First-principles data

compound & space group & case & functional & remark & result \\
\hline
OH⁻ attack on a GeH(OH)$_2$-SiH$_3$ cluster representing SiGe with Ge–Si bond rupture in aqueous medium & - & 3 further explicit waters, etchant at 1 mol/L, associative path & ωB97M-V/C-PCM//B3LYP-D4 & this method missed its lab check & Gibbs energy of the reactant complex relative to the separated reactants (25 °C) 10.5 kJ/mol; Gibbs energy of the first transition state relative to the separated reactants (Ge-O forms and H transfer, 25 °C) 24.7 kJ/mol; Gibbs energy of the first intermediate relative to the separated reactants (adduct, 25 °C) 14.5 kJ/mol; Gibbs energy of the second transition state relative to the separated reactants (Ge-Si breaks, 25 °C) 64.8 kJ/mol; Gibbs energy of the second intermediate relative to the separated reactants (with the bond broken and a new group on the center, 25 °C) 58.6 kJ/mol; Gibbs energy of the third transition state relative to the separated reactants (H transfer, 25 °C) 70.8 kJ/mol \\
amorphous InGaZnO4 of low density (4.75 g/cm³) & - & O atom (neighbours Ga at 1.84 Å (which has 3 O), In at 2.12 Å (5 O), In at 2.13 Å (6 O); 2.94 Å from the defect) at an O vacancy (charge 0; the missing O was bonded to 2 Ga and 1 Zn; nearest metals Zn at 1.3 Å, Ga at 1.6 Å, Ga at 1.7 Å, Ga at 3.5 Å and In at 3.8 Å), 1 eV broadening, energy scale calibrated to ZnO's measured peak & r2SCAN with half a core hole & such values missed their lab check; a learned potential made the glass & onset of the O K-edge absorption (where the cross-section reaches 0.25 Mb) 531.59 eV; centroid of the O K-edge absorption (over 528 to 548 eV) 538.64 eV; peak energy of the O K-edge absorption (1st of 4 peaks) 533.9 eV; peak energy of the O K-edge absorption (2nd of 4 peaks) 536.6 eV; peak energy of the O K-edge absorption (3rd of 4 peaks) 538.2 eV; peak energy of the O K-edge absorption (4th of 4 peaks) 540.3 eV \\
beryllium–zinc neutral-atom pair in isolation & - & lowest electronic state found, classical scattering by the repulsive part of the potential, by centre-of-mass energy & scalar-relativistic ωB97M-V & not checked against measurements & momentum-transfer cross section (at 100 eV) 1.80 Å²; momentum-transfer cross section (at 300 eV) 0.950 Å²; momentum-transfer cross section (at 1000 eV) 0.397 Å²; momentum-transfer cross section (at 3000 eV) 0.156 Å² \\
alpha-quartz SiO$_2$ & P3$_2$21, no. 154 & Au in an interstitial position ($\mathrm{Au_{i}}$), charge +1, atom: Si with 4 O at 1.59 to 1.69 Å, 2.9 Å from the defect & PBEsol ΔSCF on r2SCAN geometries & such values missed their lab check; the frozen core may make Si's shifts 10 to 20% too large & core-level Si 2p binding-energy shift (relative to the perfect crystal) 1.25 eV \\
MeSH adsorbed on bare NiAl(110) & - & coverage 1.08 per nm², intact & rev-vdW-DF2 & - & shortest bond from adsorbate S to surface Ni 2.27 Å \\
diffusion of C toward the bulk at the stepped Mo(321) surface & - & 1.8 C atoms/nm², from its most stable site on the surface to that up to 2.15 Å deep & rev-vdW-DF2 + harmonic transition-state theory & - & log10 of the rate constant in s⁻¹ (200 °C) -6.0; log10 of the rate constant in s⁻¹ (300 °C) -2.7; log10 of the rate constant in s⁻¹ (400 °C) -0.4 \\
bare WC(0001), ending in W & - & reaction H2 → H* + H*, 0.88 nm² cell & optB88-vdW//r2SCAN+rVV10 & not checked against measurements & reaction energy (from the separated reactants to the adsorbed products, with the surface annealed) -1.91 eV \\
gas-phase dissociative ionization e⁻ + Te(OH)(OMe) → Te(OMe)⁺ + OH + 2 e⁻ & - & - & ωB97M-V//ωB97X-D3(BJ) & not checked against measurements & thermochemical threshold energy at 0 K 11.17 eV \\
aqueous-phase Si-H cleavage reaction between HF and the Si(SiH$_3$)(SnH$_3$)(OH)-H cluster representing SiGeSn & - & 3 further explicit waters, etchant at 1 mol/L, associative path & PBE0-D3(BJ)/SMD//B3LYP-D4 & this method missed its lab check; the change with temperature is unreliable & log10 of the Eyring rate per bond in s⁻¹ (80 °C, 1 mol/L of etchant) 2.5 \\
amorphous gallium zinc oxide (5:1 Ga:Zn) with one O replaced by N & - & at an O site originally bonded to Ga at 1.86 Å, Ga at 1.89 Å, Ga at 1.98 Å & HSE06 & a learned potential made the glass; not checked against measurements, and a related check on crystals missed; a single hole may be bound too weakly; one site in one model; may include the glass's own relaxation & effective correlation energy U 0.30 eV \\
tetragonal TiTaN$_2$ & I4$_1$/amd, no. 141 & Ni atom occupying a Ta lattice site (NiTa), an ordered alloy & PBEsol on r2SCAN geometries & not checked against measurements & solution energy (against bulk Ni and bulk Ta) 2.48 eV \\
hydroxylated tetragonal SrTiO3(001), SrO-ended, with 3.3 OH that bridge two Sr and 3.3 lattice OH per nm² & - & band of the O-H stretch of hydrogen-bonded OH bonded to two Sr and Ti (4 modes per cell), 1.2 nm² cell & rev-vdW-DF2 & such values missed their lab check in r2SCAN+rVV10; the real surface's full reconstruction is left out & harmonic wavenumber (intensity-weighted mean) 2685 cm-1 \\
CH$_3$CHNCH$_3$ adsorbate on the Ni/Si-terminated NiSi(111) facet & - & - & detailed balance with unit sticking on rev-vdW-DF2 & this method missed its lab check on binding energies & log10 of the desorption rate constant in s⁻¹ (200 °C) -4.3; log10 of the desorption rate constant in s⁻¹ (300 °C) -0.3; log10 of the desorption rate constant in s⁻¹ (400 °C) 2.4 \\
gas-phase reaction NbMe5 → NbMe4 + Me & - & - & a collision-limit estimate on r2SCAN-D4//PBE0-D3(BJ) & not checked against measurements & log10 of an upper bound on the high-pressure rate constant in s⁻¹ (200 °C) -1.5; log10 of an upper bound on the high-pressure rate constant in s⁻¹ (300 °C) 2.0; log10 of an upper bound on the high-pressure rate constant in s⁻¹ (400 °C) 4.5 \\
gas-phase reaction GaF3(thf) → GaF3 + THF & - & thf: tetrahydrofuran & a collision-limit estimate on CCSD(T)//PBE0-D3(BJ) & not checked against measurements & log10 of an upper bound on the high-pressure rate constant in s⁻¹ (200 °C) 2.0; log10 of an upper bound on the high-pressure rate constant in s⁻¹ (300 °C) 4.7; log10 of an upper bound on the high-pressure rate constant in s⁻¹ (400 °C) 6.6 \\
Lu-doped layered hexagonal AlN (33.3% of cation sites, layers held flat) & - & clamped to the wurtzite phase's (0001) plane at -3% biaxial strain, one quasi-random Al32Lu16N48 cell & r2SCAN & not checked against measurements & lattice constant a 3.216 Å; lattice constant c 5.190 Å \\
wurtzite GaN & P63mc & interstitial Rh, net spin 0 μB at charge +3 and 1 μB at charge +2 & HISS & such values missed their lab check & emission width at 0 K (electron capture at charge +3) 0.44 eV \\
the reaction RuF4* → RuF3* + F* on Al-terminated RuAl(100) precovered with 7.4 C per nm² & - & 1.07 nm² cell & rev-vdW-DF2 & this method missed its lab check on clean surfaces' barriers; the layer has a lower arrangement that the search missed; the surface itself rearranges; the layer rearranges into a lower form than its reference; the search may have missed a lower arrangement of the layer; further bonds break past the saddle & energy of the transition state less that on the clean surface, both relative to the gas 0.12 eV \\
bare AlN(10-10) & - & surface N atom (bonded to 3 Al, and to Mg of the adsorbate; 0.1 Å above the adsorbate-free surface's top heavy atom; one of 2 alike) beside intact adsorbed MgCp2, coverage 1.08 per nm² & r2SCAN on r2SCAN+rVV10 geometries & partly dissociated, with a bond stretched by over 18% & Bader charge of N (ground state) -2.37 e; Bader charge of N (with the core hole, counting its charge) -1.75 e \\
Hf$_2$Si$_2$O$_5$N$_2$ (amorphous) & - & reaction Hf-O + HF → Hf-F + H-O of one molecule with one Hf-O bond, at one 2.23 Å bond picked as typical, with the attacked Hf bonded to 3 O and 2 N, and the leaving O to 1 Si and 2 Hf at angles of 117° and 129° to the bond, in the product & r2SCAN+rVV10 & a learned potential made the glass; other bonds change too; the molecule falls apart with no barrier & distance from the attacked Hf to the leaving O 3.35 Å; distance from the attacked Hf to the molecule's F 2.03 Å; distance from the molecule's F to the transferred H 3.27 Å; distance from the leaving O to the transferred H 1.04 Å \\
w-ZnO:Mg with Mg at 4.17% of cation sites & - & stress-free, one quasi-random Zn46Mg2O48 cell & r2SCAN+rVV10 & not checked against measurements & longitudinal sound speed along c at open circuit 6.54 km/s \\
the reaction Co(acac)2(g) + 2 SiH3N(CH3)2(g) → CoSi2(s) + 2 CH3NCH2(g) + 3 C2H2(g) + 4 CO(g) + 8 H2(g) & - & acac: acetylacetonate & optB88-vdW//rev-vdW-DF2 & this method missed its lab check, putting depositions too far uphill & electronic reaction energy 14.33 eV; reaction free energy with each gas at 1 bar (200 °C) 3.16 eV; reaction free energy with each gas at 1 bar (300 °C) 1.22 eV; reaction free energy with each gas at 1 bar (400 °C) -0.73 eV \\
clean (111) surface of copper & - & inhibitor layer of trimethylamine (bound by NMe3 → C3H8N* + ½ H2), 1.48 nm² cell & RPBE//r2SCAN+rVV10 & r2SCAN+rVV10 missed its lab check on layers' densities and losses; the full layer is unfavourable at 200 °C and 100 Pa; this layer may not form & reaction energy per added molecule (from 2 to 2.7 per nm²) 1.77 eV; reaction energy per added molecule (from 2.7 to 3.4 per nm²) 2.55 eV \\
porous organosilicate glass (SiCOH) with two methyl groups to three Si (modelled as Si27C18O45H54) & - & one HCl molecule, at one cell's bottleneck, centred 3.06 Å from the nearest atom of the undisturbed glass, closest contact H to H 2.10 Å, at the transition state & r2SCAN+rVV10 & the glass is a bond-switching model; a lower path may be missing; the top is approximate, as no saddle converged & Bader charge of the molecule 0.00 e; bond length in the molecule 1.282 Å; largest displacement of an atom of the glass 0.29 Å; strain energy of the glass 0.02 eV \\